melt-quenched amorphous In$_{0.38}$Sn$_{0.35}$Zn$_{0.27}$O$_{1.54}$ by r2SCAN+rVV10 (remark: a learned potential made the glass; this method failed its lab check; its conductivities tend to be low) => vibrational thermal conductivity at 100 K in the Allen–Feldman model 0.451 W m⁻¹ K⁻¹, vibrational thermal conductivity at 150 K in the Allen–Feldman model 0.593 W m⁻¹ K⁻¹, vibrational thermal conductivity at 200 K in the Allen–Feldman model 0.691 W m⁻¹ K⁻¹, vibrational thermal conductivity at 250 K in the Allen–Feldman model 0.759 W m⁻¹ K⁻¹, vibrational thermal conductivity at 400 K in the Allen–Feldman model 0.862 W m⁻¹ K⁻¹, vibrational thermal conductivity at 500 K in the Allen–Feldman model 0.893 W m⁻¹ K⁻¹
melt-quenched amorphous Si$_{0.58}$Ca$_{0.42}$O$_x$N$_y$ (N/(N+O) = 0.18) by r2SCAN+rVV10 (remark: a learned potential made the glass) => isochoric specific heat capacity from harmonic phonons at 500 K 0.906 kJ/(kg K), isochoric specific heat capacity from harmonic phonons at 600 K 0.954 kJ/(kg K)
melt-quenched amorphous Ge$_{12}$Se$_{50}$Te$_{38}$ by r2SCAN+rVV10 (remark: a learned potential made the glass; this method failed its lab check; its conductivities tend to be low) => vibrational thermal conductivity at 100 K in the Allen–Feldman model 0.119 W m⁻¹ K⁻¹, vibrational thermal conductivity at 150 K in the Allen–Feldman model 0.124 W m⁻¹ K⁻¹, vibrational thermal conductivity at 200 K in the Allen–Feldman model 0.125 W m⁻¹ K⁻¹, vibrational thermal conductivity at 250 K in the Allen–Feldman model 0.126 W m⁻¹ K⁻¹, vibrational thermal conductivity at 400 K in the Allen–Feldman model 0.127 W m⁻¹ K⁻¹, vibrational thermal conductivity at 500 K in the Allen–Feldman model 0.127 W m⁻¹ K⁻¹
melt-quenched amorphous Ge$_{0.42}$Ti$_{0.27}$Nb$_{0.19}$Hf$_{0.12}$O$_{2.095}$ by r2SCAN+rVV10 (remark: a learned potential made the glass; this method failed its lab check; its conductivities tend to be low) => vibrational thermal conductivity at 100 K in the Allen–Feldman model 0.394 W m⁻¹ K⁻¹, vibrational thermal conductivity at 150 K in the Allen–Feldman model 0.529 W m⁻¹ K⁻¹, vibrational thermal conductivity at 200 K in the Allen–Feldman model 0.622 W m⁻¹ K⁻¹, vibrational thermal conductivity at 250 K in the Allen–Feldman model 0.690 W m⁻¹ K⁻¹, vibrational thermal conductivity at 400 K in the Allen–Feldman model 0.807 W m⁻¹ K⁻¹, vibrational thermal conductivity at 500 K in the Allen–Feldman model 0.847 W m⁻¹ K⁻¹
melt-quenched amorphous As$_{13}$S$_{31}$Se$_{41}$Te$_{15}$ by r2SCAN+rVV10 (remark: a learned potential made the glass; its conductivities tend to be high) => glass-limit thermal conductivity at 300 K from Cahill's formula 0.26 W m⁻¹ K⁻¹, glass-limit thermal conductivity from Cahill's formula for T ≫ Θ$_D$ 0.27 W m⁻¹ K⁻¹, longitudinal sound speed c$_L$ 2.22 km s⁻¹, transverse speed of sound 1.18 km s⁻¹
melt-quenched amorphous Al$_{0.4286}$N$_{0.1429}$O$_{0.4286}$, Ti at the Al position, site average by DFT-HSE06 (remark: this method missed its lab check in oxides; a learned potential made the glass) => vertical charge transition level above the VBM, charge +1 to 0 3.98 eV, E$_{CBM}$ − ε$_{vert}$(+1→0) 0.59 eV, vertical charge transition level above the VBM, charge 0 to +1 1.42 eV, E$_{CBM}$ − ε$_{vert}$(0→+1) 3.15 eV, vertical charge transition level above the VBM, charge -1 to 0 3.00 eV, E$_{CBM}$ − ε$_{vert}$(-1→0) 1.56 eV
melt-quenched amorphous Si$_{0.38}$C$_{0.32}$N$_{0.3}$ (2.370 g/cm3) by r2SCAN+rVV10 (remark: a learned potential made the glass) => Young's modulus (Y) 169.530 GPa, ⟨CN⟩ 3.330, average bond length d$_{avg}$ 1.767 angstrom, formation energy per atom (E$_{form}$) -0.188 eV per atom, p -4.250 GPa
melt-quenched amorphous Ga$_{15}$Ge$_8$S$_{77}$ by a learned potential => volumetric mass density 2.485 g/cm³, number density 36.541 atoms/nm³, ⟨r⟩ 2.523